Calculated properties

A Ga atom (bonded to 4 O; 3.31 Å from the defect) at an O vacancy holding two H (charge 0; as two H on metals; the missing O was bonded to 3 Ga; nearest metals Ga at 1.7 Å, Ga at 1.9 Å, Ga at 2.3 Å, Ga at 3.3 Å and Ga at 3.4 Å) in amorphous Ga-Zn-O with Ga:Zn = 5:1 was studied in HSE06 on r²SCAN geometries (remark: such values missed their lab check; a learned potential made the glass), where its ⁷¹Ga NMR quadrupolar coupling parameter C_Q equals -20.5 MHz.
Within r²SCAN, a Ga atom (bonded to 5 O; to 6 O without the defect; 2.64 Å from the defect) at interstitial H (charge +1; as a hydroxyl; nearest metals Ga at 2.3 Å, Ga at 2.6 Å, Ga at 2.7 Å, Ga at 2.7 Å and Ga at 2.9 Å) in Ga2O3 (amorphous) (remark: such values missed their lab check; a learned potential made the glass) is found to have a ⁷¹Ga NMR quadrupolar coupling parameter C_Q of -19.1 MHz and an electric-field-gradient (EFG) asymmetry η of 0.66.
Within HSE06 on r²SCAN geometries, a Ga atom (bonded to 5 O at 1.84 to 2.23 Å) in amorphous 1:4:1 indium-gallium-zinc oxide (no defects, quench #8) (remark: such values missed their lab check; a learned potential made the glass) is found to have a ⁷¹Ga NMR quadrupolar coupling parameter C_Q of -24.9 MHz.
Within r²SCAN, a Ga atom (bonded to 4 O; 3.60 Å from the defect) at an O vacancy with one H 3.0 Å away (charge -1; as H on metal; the missing O was bonded to 2 Ga and 2 Zn; the metals nearest to the vacant site are Ga at 1.1 Å, Ga at 1.7 Å, Zn at 2.5 Å, Ga at 3.2 Å and Zn at 3.4 Å) in amorphous Ga-Zn-O with Ga:Zn = 2:1 (remark: such values missed their lab check; a learned potential made the glass; metals trap two of the electrons; includes a lasting rearrangement of the glass) is found to have a ⁷¹Ga NMR quadrupolar coupling parameter C_Q of 20.9 MHz and an electric-field-gradient (EFG) asymmetry η of 0.14.
Within LAK on r²SCAN geometries, a Ga atom (bonded to 5 O; to 4 O without the defect; 2.23 Å from the defect) at interstitial H (charge -1; as a hydroxyl; nearest metals Ga at 2.2 Å, Ga at 2.3 Å, Ga at 2.3 Å, Ga at 2.6 Å and Ga at 2.7 Å) in amorphous In-Ga-O with In:Ga = 1:5 (remark: such values missed their lab check; a learned potential made the glass; metals trap two of the electrons, and in HSE06 such forms are almost never as stable as charge +1; includes a lasting rearrangement of the glass) is found to have a ⁷¹Ga NMR quadrupolar coupling parameter C_Q of -25.6 MHz.
A Ga atom (bonded to 4 O at 1.80 to 1.90 Å) (the highest in coupling of 5 such) in amorphous In-Ga-O with In:Ga = 1:2 (no defects, quench #6) was studied in r²SCAN (remark: such values missed their lab check; a learned potential made the glass), where its ⁷¹Ga NMR quadrupolar coupling parameter C_Q equals 22.0 MHz and its electric-field-gradient (EFG) asymmetry η equals 0.85.
Within r²SCAN, a Ga atom (bonded to 4 O at 1.77 to 1.88 Å) in amorphous 1:3:6 indium-gallium-zinc oxide (no defects, quench #6) (remark: such values missed their lab check; a learned potential made the glass; the sign means little, as η is near 1) is found to have a ⁷¹Ga NMR quadrupolar coupling parameter C_Q of -16.2 MHz and an electric-field-gradient (EFG) asymmetry η of 0.91.
A Ga atom (bonded to 4 O at 1.81 to 1.88 Å) in amorphous 1:2:1 indium-gallium-zinc oxide (no defects, quench #8) was studied in r²SCAN (remark: such values missed their lab check; a learned potential made the glass), where its ⁷¹Ga NMR quadrupolar coupling parameter C_Q equals 23.1 MHz and its electric-field-gradient (EFG) asymmetry η equals 0.64.